crystal, space group, system, functional, remark, result, observed
RhPt2Pd2Au3, P2/m, -3% (001) biaxial strain, LDA, doubtful, density of states within about 0.2 eV of the Fermi energy 1.229 states/eV per atom; max. atomic spin moment m_s 0.000 Bohr magnetons, -
HfGeSi2O8, P2/m, -, PBEsol, -, direction-averaged hole mass m_h (harmonic mean) 1.496 m_0, -
CdMgSSe, Pmm2, -, PBEsol, -, E_f -1.0 eV per atom, -
Sn4CGe3, Amm2, -, revPBE, doubtful: it includes the strain energy of another functional's geometry, E_f 0.4 eV per atom, -
Mn2FeCo, P4/mmm, -, MEAM (force field), -, compression modulus 166 GPa, -
ferrous selenide, P63/mmc, ferromagnetic order, PBE, -, magnetic moment per atom 1.1 Bohr magnetons per atom, -
SnWO5, Pmc21, +2% uniaxial strain along [001], PBEsol, -, lowest zone-centre optic mode frequency (negative when imaginary) 37.01 cm^-1; mean high-frequency relative permittivity 3.817; zero-frequency electronic refractive index (directional average) 1.954, -
barium silicide, P4132, using the SrSi2 cell parameters, PBEsol, -, lowest zone-centre optic mode frequency (negative when imaginary) 60.74 cm^-1, -
BiAlO3, R3m, -, revPBE, -, direction-averaged hole mass m_h (harmonic mean) 1.407 m_0, -
wurtzite gallium(III) nitride, -, -, PBE, -, effective mass of electrons 0.16 m_0, "electron mass 0.2 m_e (wurtzite, 300 K)"
AgCrSeTe, R3m, at 4 GPa, PBEsol, -, calculated band-gap energy 0.0 eV, -
ZrSiC2, P63mc, -, PBE, -, E_f 0.0 eV per atom, -